AlPd3 (#139) | RPA@r2SCAN | formation enthalpy: -0.6 eV/atom
Al8Ag2Ni2W3Ru (#69) | MACE-MPA-0 (machine-learned potential) | formation enthalpy: -0.2 eV/atom
Hf3MoC3N (Amm2) | r2SCAN | formation enthalpy: -1.1 eV/atom
SnSi5Ge6 (#21) | HSE06 (remark: doubtful: it includes the strain energy of another functional's geometry) | formation enthalpy: 0.0 eV/atom
Mo2W4ZrHfC6 (#6) | HSE06 | formation enthalpy: -0.3 eV/atom
Mg2GeS4 (#227) | PBEsol | formation enthalpy: -0.9 eV/atom
C4H8N3O4As (#1) | r2SCAN+D3(BJ) | formation enthalpy: -0.5 eV/atom
InKCs2Cl4 (#8) | AM05 (remark: doubtful: it includes the strain energy of another functional's geometry) | formation enthalpy: -1.6 eV/atom
Sc4N (#64) | r2SCAN | formation enthalpy: -0.8 eV/atom
PdNi3PtCe (#74) | PBEsol | formation enthalpy: -0.5 eV/atom
Cu6InGe (P4/mmm) | PET-OMat-S (machine-learned potential) | formation enthalpy: 0.0 eV/atom
Ag3Pt4 (#139) | vdW-DF-cx (remark: doubtful: it includes the strain energy of another functional's geometry) | formation enthalpy: 0.0 eV/atom
Sc3RuCoGa4 (P-6) | MS0 (remark: doubtful: it includes the strain energy of another functional's geometry) | formation enthalpy: -0.6 eV/atom
BeHgSn2As4 (I-4) | r2SCAN | formation enthalpy: -0.1 eV/atom
Co8Ni (I4/mmm) | HSE06 | formation enthalpy: -0.2 eV/atom
AgPd5P (#123) | WC (remark: doubtful: it includes the strain energy of another functional's geometry) | formation enthalpy: -0.3 eV/atom
Pt3Pd3Ge8 (#10) | r2SCAN | formation enthalpy: -0.3 eV/atom
V3Ru4Zn (R-3m) | N12 | formation enthalpy: -0.3 eV/atom
Au4NbMg3 (#123) | r2SCAN | formation enthalpy: -0.5 eV/atom
Ir2PtCuCo2Si6 (#6) | PBEsol (remark: doubtful: the cells may differ in a second way, such as a distortion that only some of them made, so their differences needn't come from the stated change) | formation enthalpy: -0.4 eV/atom
WNbS2Se2 (#6) | r2SCAN (remark: doubtful: it includes the strain energy of another functional's geometry) | formation enthalpy: -0.9 eV/atom
Zr2NiGeSi (C2/m) | PBEsol | formation enthalpy: -1.0 eV/atom
Rb2GeBr4 (#139) | LDA (remark: doubtful: it includes the strain energy of another functional's geometry) | formation enthalpy: -1.5 eV/atom
Hf3ZrN4O2 (Amm2) | MACE-MPA-0 (machine-learned potential) | formation enthalpy: -2.3 eV/atom